Calculated properties

Formula; Space group; Theory; Elastic stiffness C11 [GPa]; Elastic stiffness C12 [GPa]; Elastic stiffness C13 [GPa]; Elastic stiffness C33 [GPa]; Elastic stiffness C44 [GPa]
Zr3Ir2PtAl3; P-62m; r2SCAN meta-GGA; 264; 107; 157; 199; 95.3